{"formula": "AuSSbSe", "sg": "R3m, no. 160", "case": "at a pressure of 1 GPa", "xc": "PBE+D3", "mean atomic volume [Å³ per atom]": 27.6}
{"formula": "Ru4IrNi3", "sg": "Fmm2", "case": "-3% biaxial strain in the (010) plane", "xc": "PET-OMat-S (machine-learned potential)", "mean atomic volume [Å³ per atom]": 12.4}
{"formula": "Hf2ZrTi3H6", "sg": "Pm", "case": "-1.2% uniaxial strain along [001]", "xc": "SevenNet-0 (machine-learned potential)", "mean atomic volume [Å³ per atom]": 11.4}
{"formula": "CNTi2", "sg": "R-3m, no. 166", "case": "(0001) biaxial strain, ε = +3%", "xc": "PET-OMAD-S (machine-learned potential)", "mean atomic volume [Å³ per atom]": 10.0}